{"compound": "tetragonal CaLa4Sn15", "space_group": "P4/mmm", "method": "r²SCAN", "imaginary part of the interband dielectric function at 0.5 eV": 76, "imaginary part of the interband dielectric function at 0.75 eV": 53, "imaginary part of the interband dielectric function at 1 eV": 59, "imaginary part of the interband dielectric function at 1.25 eV": 42, "imaginary part of the interband dielectric function at 1.5 eV": 33, "imaginary part of the interband dielectric function at 2 eV": 20}